| compound | space group | case | method | mean density of states in a window of roughly ±0.4 eV centred on EF [states/eV per atom] |
|---|---|---|---|---|
| Zr₂GaN | R3m | neutral point defect V_{Ga}, 28-atom cell | r2SCAN+D3(BJ) | 0.451 |
| La₂RhAu₃Zn₄ | P4̄m2 | neutral point defect Rh_{Au} (5-fold site), 30-atom cell | r2SCAN+SOC | 0.555 |
| Nb2Mo3Si10 | Fmmm | - | HSE | 0.195 |
| La6SbBi5 | C2/m | Sn substituting for Bi (site 1 of 3), 1 in 15 | r²SCAN | 0.255 |